Simulation summary

r2SCAN run on the Σ49 (9-14)[11-2] symmetric tilt grain boundary in bcc Mo finished: shortest Mo-Mo distance = 2.41 Å